Compound	Symmetry	Case	Theory	Remark	Result
the aqueous cleavage of the Ge-Si bond of GeH(SiH3)(OH)-SiH3 (a cluster model of SiGe) by water (helped by NH3)	-	3 further explicit waters, etchant at 1 mol/L, associative path	ωB97M-V/SMD//B3LYP-D4	this method missed its lab check; the change with temperature is unreliable; ωB97M-V's barriers for Ge and SiGe are far above those from measured etch rates	free energy of activation ΔG$_{act}$ (80 °C, max. rise from reactants or any prior minimum) 135.5 kJ/mol; per-bond log10 TST rate (rate in s⁻¹) for 1 M etchant at T = 80 °C -7.2
aqueous-phase [WOCl$_2$(OH)$_2$(H$_2$O)]−	-	octahedral, doublet	ωB97M-V/SMD//B3LYP-D4 with 12 explicit outer waters	-	intrinsic atomic orbital charge summed over the explicit outer waters -0.02 e
Ru(tmm)(CO)3 adsorbed on Ru(10-15) precovered with 11.8 H per nm²	-	1.69 nm² cell, tmm: trimethylenemethane	r²SCAN+rVV10//rev-vdW-DF2	the same calculation in rev-vdW-DF2 missed its lab check on clean surfaces; a ligand is bound by another atom than usual; it may split as it lands	E$_{ads}$ − E$_{ads}$(clean surface), positive if weaker 1.29 eV
reaction [Ru(C$_6$H$_4$O$_2$)$_2$(H$_2$O)$_2$]⁻(aq) + C$_6$H$_4$O$_2$²⁻(aq) ⇌ [Ru(C$_6$H$_4$O$_2$)$_3$]³⁻(aq) + 2 H$_2$O	-	ligand, in any protonation state: catecholate	ωB97M-V/SMD//B3LYP-D4 with 12 explicit outer waters	this method missed its lab check; the method's mean absolute error on like measurements is 2.5 log units	log10 of the association constant at 25 °C 8.1; standard Gibbs free energy of reaction at 25 °C -46.0 kJ/mol
zinc-blende AlAs	F-43m	O on As's site, net spin 1 μB at charge 0 and 0 μB at charge -1	DFT-HSE06	such values missed their lab check	Franck–Condon relaxation energy in charge state 0 after a vertical transition from charge state -1 0.89 eV; Franck–Condon relaxation energy in charge state -1 after a vertical transition from charge state 0 0.66 eV
gaseous Hf(NMe2)3(NSi2H6)	-	name: tris(dimethylamido)(disilylamido)hafnium	binary-encounter-Bethe (BEB) theory on Hartree-Fock orbitals with an ωB97M-V threshold	not checked against measurements	electron-impact TICS at 50 eV 34.4 Å²; electron-impact TICS at 70 eV 36.5 Å²; electron-impact TICS at 100 eV 35.5 Å²; electron-impact TICS at 200 eV 28.0 Å²; electron-impact TICS at 500 eV 16.4 Å²; electron-impact TICS at 1000 eV 9.91 Å²
iridium monosilicide	Pnma, No. 62	Ir vacancy diffusion, self-diffusion, axes b < a < c, rich limits set by the pure elements or spontaneous vacancies, ignoring other compounds	DFT-r2SCAN	this method missed its lab check; an upper bound; diffusion in real samples may be far faster	diffusion activation energy at the equilibrium vacancy concentration under Ir-rich conditions 4.78 eV; diffusion activation energy at the equilibrium vacancy concentration under Si-rich conditions 3.31 eV
amorphous In-Zn oxide (In:Zn = 1:1)	-	Zn atom (bonded to 4 O; 2.74 Å from the defect) at interstitial H (charge +1; as a hydroxyl; nearest metals In at 2.4 Å, Zn at 2.4 Å, In at 2.7 Å, Zn at 2.7 Å and In at 2.7 Å)	DFT-r2SCAN	such values missed their lab check; a learned potential made the glass	nuclear quadrupole coupling constant C_Q of ⁶⁷Zn -19.4 MHz; electric field gradient asymmetry parameter 0.36